PBE predicts that GeZr₂O₆ [C2, No. 5] has a calculated electronic band gap of 4.5 eV.
r2SCAN+D4 predicts that Ga4TeSeS2 [P3m1] has a directionally averaged hole effective mass (harmonic mean) of 0.267 m0.
r²SCAN predicts that hexagonal diamond silicon (-0.75% (0001) biaxial strain) has a calculated Eg^dir of 1.522 eV. In the lab, unstrained Si (Fd-3m) shows a smallest direct gap of 3.4 eV (300 K).
MACE-MPA-0 (machine-learned potential) gives CdHgBeTe₃ [P3m1, No. 156] (under uniaxial strain of +0.75% in the [11̄00] direction) a volume of 32 A^3/atom.
GW (G0W0@PBE) gives ordered AlP₀.₅As₀.₅ [Pmn2₁, No. 31] a calculated electronic band gap of 2.1 eV.
MACE-MPA-0 (machine-learned potential) predicts that Fe2PtNi2 [Cm] has a formation energy of -0.1 eV/atom.
PBEsol gives CdAl₄O₇ [C2/c, No. 15] (ε = +2.4% along [100], all other strain components zero) an E(ε) − E(0) of 3.733 meV per atom and an axial stress under uniaxial loading (tensile positive) of 4.392 GPa.
PBEsol gives Ag5InAsO6 [P312] (+1% biaxial strain in the (0001) plane) a volume of 13 A^3/atom.
rSCAN gives Ta₆O₁₃ [C2/m, No. 12] (+1.6% (001) biaxial strain) a calculated electronic band gap of 0.0 eV.
PBE gives Cs₂FeGaS₄ [C2, No. 5] (+3% (001) biaxial strain) a total magnetic moment per atom of 0.0 μ_B/atom.
SevenNet-0 (machine-learned potential) predicts that L10 TiGa [P4/mmm] (+1.6% biaxial strain in the (001) plane) has a volume of 16 A^3/atom.
PBEsol gives GdY₂N₃ [P3̄m1, No. 164] a total magnetic moment per atom of 1.2 μ_B/atom.
r²SCAN gives Hf₂ZrTi₂N₅ [Imm2, No. 44] (-1.6% (100) biaxial strain) a volume of 11 A^3/atom.
optB88-vdW predicts that germanium monoxide [P4/nmm, No. 129] has a highest zone-center phonon frequency of the computed cell of 444.8 cm⁻¹.
PBE predicts that KBiSn₂O₆ [Amm2, No. 38] (under uniaxial strain of +1% in the [010] direction) has a me* of 0.31 m0.
r²SCAN gives a free-standing 2D crystal of Sb₂Se₂Te (in-plane uniaxial ε = +1.5%, ⊥ shortest lattice translation) a calculated Eg^dir of 1.177 eV.